First-principles data

compound; symmetry; system; lab value; method; result
Li2TaNbO6; R3, No. 146; Ti replacing Ta (Ti_{Ta}), 1 out of 4; -; DFT (PBE); "lattice constant a 5.179 Å; lattice constant c 13.95 Å; mean distance from the doped site to its 6 nearest neighbours 1.998 Å; change in volume per atom -0.402 %"
Tl3AsSe4; I-43m, No. 217; -; -; DFT (PBE); "lattice constant a 7.997 Å; density 6.518 g/cm³; mean distance to the nearest neighbour 2.707 Å; mean distance from As to its 4 nearest neighbours 2.373 Å"
TiVS4; P-3m1, No. 164; Ga replacing vanadium (Ga_{V}), -2.4% biaxial strain in the (0001) plane, 1/4 doping; -; PBE+D3(BJ); "lattice constant a 3.181 Å; lattice constant c 11.33 Å; mean distance from the doped site to its 6 nearest neighbours 2.387 Å; change in volume per atom 0.766 %"
Al2InN3; Cmc2_1, No. 36; P replacing N (P_{N}) (3-fold site), 1 out of 18; -; DFT (PBE); "lattice constant a 9.913 Å; lattice constant b 5.732 Å; lattice constant c 5.339 Å; mean distance from the doped site to its 3 nearest neighbours 2.239 Å; change in volume per atom 3.901 %"
L12 Fe3Ge; -; -; a = 3.66 Å (cubic L1_2 (ε1)); DFT (PBE); "lattice constant a 3.637 Å; density 8.288 g/cm³; mean distance to the nearest neighbour 2.572 Å; shortest distance between two atoms 2.572 Å"
Be3MgO4; I-42m, No. 121; Cu replacing Mg (Cu_{Mg}), 1 out of 8; -; DFT (r2SCAN); "lattice constant a 4.041 Å; lattice constant c 7.760 Å; mean distance from the doped site to its 4 nearest neighbours 1.914 Å; change in volume per atom -0.091 %"
Y4Sc4Si4O19F; P1, No. 1; -; -; DFT (PBEsol); "lattice constant a 6.547 Å; lattice constant b 7.774 Å; lattice constant c 9.414 Å"
NbTa2O6; P-3m1, No. 164; -; -; DFT (PBE); "lattice constant a 3.627 Å; lattice constant c 8.203 Å; density 9.789 g/cm³; mean distance to the nearest neighbour 2.101 Å; shortest distance between two atoms 2.036 Å"
Tl2HF; -; sheet; -; DFT (PBE); "lattice constant a 3.779 Å; height between the outermost atoms 3.007 Å; mean distance from F to its 5 nearest neighbours 2.673 Å; mean distance from H to its 5 nearest neighbours 2.671 Å"
InAs (indium(III) arsenide); -; (110)-oriented film, approximately 9 Å thick; -; DFT (PBEsol); "lattice constant a 4.298 Å; lattice constant b 6.078 Å; mean distance to the nearest neighbour 2.616 Å; height between the outermost atoms 7.022 Å"
Bi2Sb2SeTe5; C2/m; -; -; PBE+D3(BJ); "lattice constant a 20.09 Å; lattice constant b 4.288 Å; lattice constant c 7.423 Å; density 7.213 g/cm³; mean distance to the nearest neighbour 3.027 Å; β of the conventional cell 96.90 °"
In6Ga2Te7S; Amm2, No. 38; -; -; DFT (PBE); "lattice constant a 6.935 Å; lattice constant b 12.01 Å; lattice constant c 12.06 Å; density 5.800 g/cm³; mean distance to the nearest neighbour 2.861 Å; mean distance from Ga to its 4 nearest neighbours 2.686 Å"
MoSeTe; P2_1/m, No. 11; -; -; PBE+D3(BJ); "lattice constant a 6.284 Å; lattice constant b 3.279 Å; lattice constant c 13.10 Å; density 7.548 g/cm³; mean distance to the nearest neighbour 2.599 Å; β of the conventional cell 99.34 °"
SnSTe; P3m1, No. 156; -; -; r²SCAN+D3(BJ); "lattice constant a 3.882 Å; lattice constant c 12.56 Å"
PdAs2 (palladium diarsenide); C2/c, No. 15; -; PdAs2 (pyrite, Pa-3): density 7.94 g/cm³ (298 K); DFT (LDA); "lattice constant a 6.929 Å; lattice constant b 6.155 Å; lattice constant c 6.153 Å; density 7.554 g/cm³; mean distance to the nearest neighbour 2.406 Å; β of the conventional cell 120.8 °"
Mg3Ag4In; R-3m, No. 166; Li replacing Ag (Li_{Ag}) (14-fold site), 1 out of 16; -; DFT (PBEsol); "lattice constant a 4.664 Å; lattice constant c 22.92 Å; mean distance from the doped site to its 14 nearest neighbours 3.038 Å; change in volume per atom 0.145 %"
Fe5Ni3; C222, No. 21; Zn replacing Fe (Zn_{Fe}) (site 3 of 4), +2% (001) biaxial strain ({110} of the parent cubic lattice), 10% Zn-doped; -; DFT (PBEsol); "lattice constant a 5.027 Å; lattice constant b 7.319 Å; lattice constant c 4.913 Å; mean distance from the doped site to its 12 nearest neighbours 2.525 Å; change in volume per atom 0.794 %"
Mg2CdZn3O6; Cm; -; -; DFT (PBE); "lattice constant a 12.17 Å; lattice constant b 3.345 Å; lattice constant c 7.932 Å; density 4.815 g/cm³; mean distance to the nearest neighbour 2.013 Å; β of the conventional cell 104.5 °"
MgZnO2; P3m1; Mn substituting for Zn (site 1 of 3), 1 in 9; -; DFT (PBE); "lattice constant a 3.303 Å; lattice constant c 15.67 Å; mean distance from the doped site to its 4 nearest neighbours 2.051 Å; change in volume per atom 0.492 %"
Fe2Co3Cu3; P4mm; Zn substituting for Cu (next to 4 Co, 4 Cu and 4 Fe), 8.33% Zn; -; DFT (PBEsol); "lattice constant a 3.565 Å; lattice constant c 6.927 Å; mean distance from the doped site to its 12 nearest neighbours 2.515 Å; change in volume per atom 0.205 %"
CsK3; P4/mmm, No. 123; -; -; DFT (PBEsol); "lattice constant a 5.330 Å; lattice constant c 10.92 Å; density 1.339 g/cm³; mean distance to the nearest neighbour 4.566 Å; shortest distance between two atoms 4.470 Å"
NaCl-type yttrium monophosphide; -; La replacing Y (La_{Y}), 1 out of 16; -; DFT (r2SCAN); "lattice constant a 5.709 Å; mean distance from the doped site to its 6 nearest neighbours 2.915 Å; change in volume per atom 1.399 %"
LuYO2F2; R3m, No. 160; -; -; DFT (PBEsol); "lattice constant a 3.742 Å; lattice constant c 18.68 Å"
YAlO3 (yttrium orthoaluminate); R-3c, No. 167; -; YAlO3 (GdFeO3 type, Pnma): density 5.36 g/cm³; DFT (PBE); "lattice constant a 5.305 Å; lattice constant c 12.75 Å; density 5.254 g/cm³; mean distance to the nearest neighbour 1.975 Å; mean distance from Al to its 6 nearest neighbours 1.908 Å"